Calculated properties

When Rh$_{2}$BaP$_{2}$ [I4/mmm, #139] is calculated with DFT-HSE06, the enthalpy of formation is -1.14 eV atom⁻¹. We ran DFT-HSE06 on cubic magnesium hexafluorozirconate and found that its a-axis lattice constant is 7.986 Å, its ρ$_{calc}$ is 2.993 g/cm3 and its nearest-neighbor distance averaged over all atoms is 1.987 Å. We ran DFT-r2SCAN on ZnSn$_{3}$SeTe$_{3}$ [Amm2, #38] and found that its ρ$_{calc}$ is 5.906 g/cm3, its nearest-neighbor distance averaged over all atoms is 2.777 Å, its a-axis lattice constant is 4.371 Å, its lattice constant b is 11.87 Å, its c-axis length is 9.573 Å and its mean separation ⟨d⟩ between tin and its 2 closest neighbors is 2.895 Å. We ran DFT-r2SCAN on Sc$_{2}$MgSiN$_{4}$ [I$\bar{4}$2m, #121] and found that its static k value is 10.9. When CsRbLi2Cl4 [Amm2] is calculated with MS1, the mean atomic volume is 28.7 Å^3/atom. We ran DFT-PBEsol on ZnCdSi$_{2}$SbP$_{3}$ [P1, #1] and found that its mean atomic volume is 21.7 Å^3/atom. We ran SevenNet-0 (machine-learned potential) on LiSrCuCl6 [P312] and found that its enthalpy of formation is -1.40 eV atom⁻¹. When SrLaO4 [Cm] (+1.5% biaxial strain in the (100) plane) is calculated with TPSS (remark: doubtful: the average over energy may be far from the value at the Fermi level itself, and can even change the other way), the density of states within about 0.2 eV of the Fermi energy is 1.156 states/eV per atom. When PbKCsF$_{6}$ [P3m1, #156] is calculated with OFR2, the mean atomic volume is 17.6 Å^3/atom. We ran DFT-PBEsol on AlGaB$_{2}$N$_{4}$ [Amm2, #38] (-0.75% (001) biaxial strain) and found that its mean atomic volume is 8.1 Å^3/atom. We ran DFT-HSE06 on Pd$_{2}$NiNb$_{3}$Ti$_{6}$ [Cmmm, #65] and found that its density of states within about 0.4 eV of the Fermi energy is 0.744 states/eV per atom and its maximum zone-centre vibrational frequency of the computational cell is 269.7 cm^-1. We ran PET-OMAD-S (machine-learned potential) on Ga$_{2}$In$_{3}$N$_{4}$As [R3m, #160] (+2.25% uniaxial deformation along [0001]) and found that its lowest q = 0 optical phonon frequency ν$_{opt}$ (minus sign if imaginary) is 43.84 cm^-1.